Simulation summary

crystal	space group	method	result
trigonal Mo2 O8 Sb1	P-3m1	r2SCAN+U+rVV10	mean Bader basin volume (Mo) 11.1 Å³; mean Bader basin volume (Sb) 10.7 Å³; mean Bader basin volume (O) 17.2 Å³
CaAu4Al4	P42/nmc	r2SCAN meta-GGA	mean Bader basin volume (Ca) 15.1 Å³; mean Bader basin volume (Au) 31.0 Å³; mean Bader basin volume (Al) 8.5 Å³
monoclinic As1 La4 Se1 Te2	P2/m	r2SCAN+rVV10	mean Bader basin volume (La) 24.1 Å³; mean Bader basin volume (As) 35.2 Å³; mean Bader basin volume (Te) 42.4 Å³; mean Bader basin volume (Se) 33.5 Å³
tetragonal Sr1 Y1 Zn2	P4/mmm	r2SCAN meta-GGA	mean Bader basin volume (Sr) 21.6 Å³; mean Bader basin volume (Y) 18.0 Å³; mean Bader basin volume (Zn) 31.4 Å³
Pd8InGe2	C2/m	r2SCAN meta-GGA	mean Bader basin volume (Pd) 17.0 Å³; mean Bader basin volume (In) 15.5 Å³; mean Bader basin volume (Ge) 12.1 Å³
monoclinic C14H17NO5	P21	r2SCAN+rVV10	mean Bader basin volume (C) 9.0 Å³; mean Bader basin volume (H) 6.2 Å³; mean Bader basin volume (O) 16.5 Å³; mean Bader basin volume (N) 6.7 Å³
monoclinic C3 Cr2 Lu2	C2/m	r2SCAN meta-GGA	mean Bader basin volume (Lu) 13.7 Å³; mean Bader basin volume (Cr) 10.6 Å³; mean Bader basin volume (C) 13.4 Å³
monoclinic La3 Rh1 Si3	C2/m	r2SCAN meta-GGA	mean Bader basin volume (La) 24.3 Å³; mean Bader basin volume (Rh) 22.9 Å³; mean Bader basin volume (Si) 23.7 Å³
monoclinic As1 Au1 La4 Se2	P2/m	r2SCAN+rVV10	mean Bader basin volume (La) 23.4 Å³; mean Bader basin volume (Au) 36.4 Å³; mean Bader basin volume (As) 35.0 Å³; mean Bader basin volume (Se) 33.4 Å³
Ga2O3	R3m	r2SCAN meta-GGA	mean Bader basin volume (Ga) 7.6 Å³; mean Bader basin volume (O) 11.9 Å³
tetragonal Ag1 Al1 Au2	P4/mmm	r2SCAN meta-GGA	mean Bader basin volume (Au) 22.1 Å³; mean Bader basin volume (Ag) 16.5 Å³; mean Bader basin volume (Al) 5.9 Å³
tetragonal Ge1 Mg2 Sr1	P4/nmm	r2SCAN meta-GGA	mean Bader basin volume (Sr) 21.5 Å³; mean Bader basin volume (Mg) 18.5 Å³; mean Bader basin volume (Ge) 46.9 Å³
orthorhombic Au1 Ca1 Ga1 Mg1	Cmc21	r2SCAN meta-GGA	mean Bader basin volume (Ca) 14.7 Å³; mean Bader basin volume (Mg) 8.4 Å³; mean Bader basin volume (Au) 35.0 Å³; mean Bader basin volume (Ga) 27.4 Å³
tetragonal Cr1 O6 Sc1 Ta1	P42nm	r2SCAN+U	mean Bader basin volume (Sc) 8.3 Å³; mean Bader basin volume (Cr) 6.9 Å³; mean Bader basin volume (Ta) 9.0 Å³; mean Bader basin volume (O) 12.5 Å³
monoclinic C4 Cl4 O2 S1	C2/c	r2SCAN+rVV10	mean Bader basin volume (C) 9.1 Å³; mean Bader basin volume (O) 18.6 Å³; mean Bader basin volume (S) 6.7 Å³; mean Bader basin volume (Cl) 30.2 Å³
monoclinic Fe2 Mg1 Pd8	C2/m	r2SCAN meta-GGA	mean Bader basin volume (Mg) 5.4 Å³; mean Bader basin volume (Fe) 10.7 Å³; mean Bader basin volume (Pd) 16.9 Å³
Ba2NdCu2NbO8	P4/mmm	r2SCAN+U	mean Bader basin volume (Ba) 21.8 Å³; mean Bader basin volume (Nd) 15.5 Å³; mean Bader basin volume (Cu) 10.1 Å³; mean Bader basin volume (Nb) 8.6 Å³; mean Bader basin volume (O) 12.6 Å³
monoclinic Ca1 Co1 F6 Li1	C2/c	r2SCAN+U	mean Bader basin volume (Li) 2.9 Å³; mean Bader basin volume (Ca) 12.0 Å³; mean Bader basin volume (Co) 7.1 Å³; mean Bader basin volume (F) 14.6 Å³
rhombohedral Ag1 C1 Sc3	R-3c	r2SCAN meta-GGA	mean Bader basin volume (Sc) 12.0 Å³; mean Bader basin volume (Ag) 36.8 Å³; mean Bader basin volume (C) 18.5 Å³
orthorhombic Al1 Nb12 Zn3	Pmmm	r2SCAN meta-GGA	mean Bader basin volume (Nb) 17.6 Å³; mean Bader basin volume (Zn) 16.2 Å³; mean Bader basin volume (Al) 15.0 Å³
monoclinic B1 Cl4 La4	C2/m	r2SCAN+rVV10	mean Bader basin volume (La) 24.4 Å³; mean Bader basin volume (B) 24.1 Å³; mean Bader basin volume (Cl) 29.6 Å³
rhombohedral In1 Mg6 Sn12	R-3	r2SCAN meta-GGA	mean Bader basin volume (Mg) 8.1 Å³; mean Bader basin volume (In) 29.3 Å³; mean Bader basin volume (Sn) 34.0 Å³
monoclinic Ag1 Cs1 Pa1 Te4	P21/m	r2SCAN+rVV10	mean Bader basin volume (Cs) 37.5 Å³; mean Bader basin volume (Ag) 21.6 Å³; mean Bader basin volume (Pa) 22.2 Å³; mean Bader basin volume (Te) 39.0 Å³
Cs2Pt3Po4	Fmmm	r2SCAN+rVV10	mean Bader basin volume (Cs) 38.4 Å³; mean Bader basin volume (Pt) 26.7 Å³; mean Bader basin volume (Po) 39.0 Å³
orthorhombic Sb1 Ti2	Pnma	r2SCAN meta-GGA	mean Bader basin volume (Ti) 13.4 Å³; mean Bader basin volume (Sb) 29.6 Å³
tetragonal Ca1 Co1 Ge2 Pt1	I-4m2	r2SCAN meta-GGA	mean Bader basin volume (Ca) 13.4 Å³; mean Bader basin volume (Co) 14.4 Å³; mean Bader basin volume (Pt) 23.1 Å³; mean Bader basin volume (Ge) 18.7 Å³
Fr2KScCl6	Fm-3m	r2SCAN+rVV10	mean Bader basin volume (Fr) 44.2 Å³; mean Bader basin volume (K) 19.0 Å³; mean Bader basin volume (Sc) 9.5 Å³; mean Bader basin volume (Cl) 33.8 Å³
Ca6Zn5Ge	Cmmm	r2SCAN meta-GGA	mean Bader basin volume (Ca) 15.2 Å³; mean Bader basin volume (Zn) 32.1 Å³; mean Bader basin volume (Ge) 38.5 Å³
triclinic vanadia	P-1	r2SCAN meta-GGA	mean Bader basin volume (V) 6.8 Å³; mean Bader basin volume (O) 14.9 Å³
hexagonal Ca1 P4 Rh6	P-6m2	r2SCAN meta-GGA	mean Bader basin volume (Ca) 11.7 Å³; mean Bader basin volume (Rh) 14.8 Å³; mean Bader basin volume (P) 13.7 Å³
HgI2	I41/amd	r2SCAN+rVV10	mean Bader basin volume (Hg) 28.0 Å³; mean Bader basin volume (I) 46.3 Å³
rhombohedral In2 O49 P12 Si2 Ti6	R-3	r2SCAN meta-GGA	mean Bader basin volume (In) 11.7 Å³; mean Bader basin volume (Ti) 6.8 Å³; mean Bader basin volume (Si) 2.7 Å³; mean Bader basin volume (P) 2.8 Å³; mean Bader basin volume (O) 16.2 Å³